First-principles data

Formula, Space group, Case, Method, Remark, Result
2H-molybdenum disulfide, -, substitutional Cl on the S site, hybrid DFT (HSE06), shallow levels aren't counted, upper limit of the stable charge-state range 1 e; minimum stable defect charge q 0 e
chromium antimony triselenide (CrSbSe3), Pnma, "(101) facet, top layer Sb, then a half-occupied layer of Se and Se, from the bulk band edges", r²SCAN+rVV10, -, electron affinity χ 3.38 eV